First-principles data

Nb₃Te₂I₆ in P3m1 by r2SCAN+D4 -> atomic volume 33 Å³/atom
Ba3Fe2O7 in I4/mmm by r2SCAN+U -> E_f -2.3 eV atom⁻¹
AlGaS₃ in P31c by HSE06 -> calculated minimum direct band gap 3.28 eV
Re₄Zn₃O₁₇ in P3̄m1 by r²SCAN -> calculated density 4.42 g/cc, decomposition energy (negative if stable) 80 meV/atom, cohesive energy Ec 5.11 eV atom⁻¹
Mg₃TeO₆ in R3̄ by r²SCAN -> bulk modulus B0 137 GPa
Al₂MgGeP₄ in I4̄2m by derived from HSE06, and from the study of doping limits (r2SCAN, against HSE06's band edges) -> energy difference between the n-type and p-type doping limits 0.67 eV
GaLa₄NaS₈ in I4̄ by r2SCAN+rVV10 -> E_f -2.0 eV atom⁻¹
VZnBiCaO₆ in Pnma by r²SCAN -> modulus of elasticity in shear 34 GPa, E-modulus 90 GPa
Zn₃Cu₃CaN in I4/mmm by r²SCAN -> bulk modulus B0 108 GPa
Si3O3N2 in Cc, (100) surface by r²SCAN -> surface formation energy 2.6 J m-2
Li2MgSiTe4 in I-4 by derived from HSE06, and from the study of doping limits (r2SCAN+rVV10, against HSE06's band edges) -> energy difference between the n-type and p-type doping limits 0.71 eV
GaWTaB₂ in Pmmn by r²SCAN -> magnetization M 0.0 μB/atom
orthorhombic perovskite AlScO₃ by HSE06 -> calculated minimum direct band gap 6.75 eV
Hg₂Ta₃Sc₂C₄ in R3̄m, (0001) slab by r²SCAN -> WF 4.2 eV
Ba3Ta2O8 in R-3m, (11-20) surface by r²SCAN -> surface formation energy 0.7 J m-2
V₃B₇ in C2/m, (001) slab by r²SCAN -> WF 6.5 eV